formula; space group; case; functional; remark; largest on-site spin moment [μB]
CoF4Mg; No. 65; under +1% of biaxial strain in the (001) plane ({001} on the underlying tetragonal axes); HLE16; -; 2.721
O4TmV; No. 141; -; DFT-HSE06; -; 1.985
Cr3GaSe8Zn2; No. 166; -; DFT-PBEsol; not the ground state; 2.856
RbMnCl2Br; I4/mcm; -; DFT-r2SCAN; -; 4.441